Calculations on one In atom on free-standing graphene with a divacancy (at its deepest site) with r²SCAN+rVV10 yield an atom-to-midplane distance of the sheet of 0.56 Å, a Bader partial charge of indium of 1.26 e and a closest In–C distance of 2.07 Å.

Calculations on RuCp adsorbed on Ru(0001) precovered with 3.9 N per nm² (1.02 nm² cell) with r²SCAN+rVV10//rev-vdW-DF2 (remark: the same calculation in rev-vdW-DF2 missed its lab check on clean surfaces; the search may have missed a lower arrangement of the layer) yield a formation energy (reference species: Ru(s), CH4(g), H2(g)) of 5.52 eV and a shift in adsorption energy vs. the clean surface (positive if weaker) of 0.07 eV.